Calculated properties

When adsorbed CH$_{3}$CH$_{2}$CH$_{2}$C on Co(0001) is calculated with rev-vdW-DF2, the shortest adsorbate-to-substrate C–Co bond distance is 1.87 angstrom and the longest intra-adsorbate C-C bond length is 1.54 angstrom. We ran rev-vdW-DF2 on c-C5H6/CoAl(110) (Al/Co-terminated) and found that its shortest adsorbate-to-substrate C–Co bond distance is 2.07 angstrom, its shortest adsorbate-to-substrate C–Al bond distance is 2.46 angstrom and its longest intra-adsorbate C-C bond length is 1.53 angstrom.